DFT results

According to r2SCAN, Ta5Si3 on Si(111), with segregated Ba has an interfacial energy per unit area (γ_int) of 1.29 J m⁻².